Calculated properties

crystal & space group & case & method & remark & theoretical band gap [eV] \\
\hline
Tl$_{2}$MnBr$_{6}$ & Fm$\bar{3}$m & - & HSE06 & - & 0.78 \\
BaPdCuSb$_{2}$ (100) surface & P4/nmm & thickness t = 4.7 Å & r2SCAN+SOC & - & 0.00 \\
CaMnOS & Cmc21 & (100) surface, 9.4 Å film & HSE06 & not the ground state & 2.54 \\
GeSi$_{5}$ (010) surface & P2$_{1}$/m & H-capped slab of thickness 3.9 Å & HSE03 & - & 2.68 \\
Ta$_{2}$W & - & (001)-oriented film, t ≈ 10 Å, outermost Ta atoms replaced with Ti & PBEsol+DMFT & - & 0.00 \\
Ca$_{6}$Pd$_{5}$Ag & - & (010)-oriented film, t$_{film}$ ≈ 15 Å, surface ∥ parent {110}_cubic & PBEsol & - & 0.00 \\
TiVN & P4/nmm & (100) surface, 7.5 Å film & rVV10 & - & 0.00 \\
Ti$_{4}$C$_{3}$O (11$\bar{2}$0) surface & R$\bar{3}$m & thickness t = 7.6 Å & PBEsol & - & 0.00 \\